DFT results

GaAs (F-43m) with Hg on 6.25% of the Ga sites (1.4×10²¹ cm⁻³) (periodic array of neutral dopants, at the undoped r2SCAN lattice, no spin-orbit coupling) was studied in HSE06 on r2SCAN geometries (remark: this method missed its lab check), where its calculated ΔE<sub>g</sub> on doping (host-like band edges) equals -0.155 eV. the F-43m phase of ZnTe with P-for-Te substitution at 6.25% of the Te positions (doping level 1.1×10²¹ cm⁻³) (neutral dopants in a periodic supercell, lattice constants fixed at the undoped r2SCAN+rVV10 values, without SOC) was studied in DFT-r2SCAN (remark: the same calculation in HSE06 missed its lab check), where its calculated ΔE<sub>g</sub> on doping (host-like band edges) equals -0.054 eV. anatase TiO2 (I41/amd) with F on 3.12% of the O sites (1.8×10²¹ cm⁻³) (periodic array of neutral dopants, at the undoped r2SCAN lattice, no spin-orbit coupling) was studied in TASK on r2SCAN geometries (remark: the same calculation in HSE06 missed its lab check), where its calculated ΔE<sub>g</sub> on doping (host-like band edges) equals 0.165 eV. cubic ZnS (F-43m) containing 4.0×10²⁰ cm⁻³ substitutional Br on S sites (1.56% site fraction) (neutral dopants in a periodic supercell, undoped r2SCAN lattice parameters, without SOC) was studied in DFT-r2SCAN (remark: the same calculation in HSE06 missed its lab check), where its calculated ΔE<sub>g</sub> on doping (host-like band edges) equals -0.017 eV. Within LAK on r2SCAN geometries, Ge:Pb (Fd-3m, [Pb] = 3.4×10²⁰ cm⁻³, 0.781% of Ge sites) (periodic dopants in the neutral charge state, undoped r2SCAN lattice vectors, spin-orbit effects omitted, bottom of the conduction band taken at L) (remark: the same calculation in HSE06 missed its lab check) is found to have a calculated ΔE<sub>g</sub> on doping (host-like band edges) of -0.027 eV. Within DFT-r2SCAN, O-doped 3C-SiC (F-43m) with 6.25% of the Si sites substituted (3.0×10²¹ cm⁻³) (periodic neutral dopants on C<sub>2v</sub> sites, pristine r2SCAN cell, no SOC) (remark: not checked against measurements; other states lie between the host-like edges) is found to have a calculated ΔE<sub>g</sub> on doping (host-like band edges) of 0.410 eV. Ge:Mg (Fd-3m, [Mg] = 3.4×10²⁰ cm⁻³, 0.781% of Ge sites) (periodic dopants in the neutral charge state, undoped r2SCAN lattice vectors, spin-orbit effects omitted, bottom of the conduction band taken at L) was studied in TASK on r2SCAN geometries (remark: the same calculation in HSE06 missed its lab check; the band edge that is followed isn't the host's outermost in this method), where its calculated ΔE<sub>g</sub> on doping (host-like band edges) equals -0.110 eV. Within LAK on r2SCAN geometries, bulk InAs (F-43m) in which 1.56% of the arsenic sites are occupied by antimony (impurity density 2.8×10²⁰ cm⁻³) (neutral dopants in a periodic supercell, lattice constants fixed at the undoped r2SCAN+rVV10 values, without SOC) (remark: the same calculation in HSE06 missed its lab check) is found to have a calculated ΔE<sub>g</sub> on doping (host-like band edges) of -0.001 eV. Within DFT-r2SCAN, Si:V (Fd-3m, [V] = 3.9×10²⁰ cm⁻³, 0.781% of Si sites) (neutral dopants in a periodic supercell, undoped r2SCAN lattice parameters, without SOC) (remark: not checked against measurements; its carriers are neither clearly free nor bound) is found to have a calculated ΔE<sub>g</sub> on doping (host-like band edges) of 0.048 eV. Within LAK on r2SCAN geometries, 3C-SiC (F-43m) with Pb on 1.56% of the Si sites (7.6×10²⁰ cm⁻³) (periodic array of neutral dopants, at the undoped r2SCAN lattice, no spin-orbit coupling) (remark: the same calculation in HSE06 missed its lab check) is found to have a calculated ΔE<sub>g</sub> on doping (host-like band edges) of -0.033 eV. bulk CdTe (F-43m) in which 3.12% of the tellurium sites are occupied by arsenic (impurity density 4.5×10²⁰ cm⁻³) (neutral dopants in a periodic supercell, lattice constants fixed at the undoped r2SCAN+rVV10 values, without SOC) was studied in TASK on r2SCAN geometries (remark: the same calculation in HSE06 missed its lab check), where its calculated ΔE<sub>g</sub> on doping (host-like band edges) equals -0.066 eV. MgZnO2 (Pmc21) with W on 3.12% of the Mg sites (6.6×10²⁰ cm⁻³) (ordered alloy, periodic array of neutral dopants, at the undoped r2SCAN lattice, site symmetry m, no spin-orbit coupling) was studied in TASK on r2SCAN geometries (remark: the same calculation in HSE06 missed its lab check; another form is close in energy, and other methods may prefer it), where its calculated ΔE<sub>g</sub> on doping (host-like band edges) equals -0.018 eV.